DFT results

The point defect Mg_Al in wurtzite AlN (lowest-energy configuration for each charge state) was studied in r²SCAN (remark: not checked against measurements), where its transition level above valence band (0/-1) equals 0.33 eV, its pressure coefficient of the transition level's height above the valence band (0/-1) equals 1 meV/GPa and its pressure coefficient of the transition level's depth below the conduction band (0/-1) equals 41 meV/GPa. Experiment gives AlN (wurtzite, P63mc) a defect level above the valence band of 0.51 eV (for Mg, acceptor).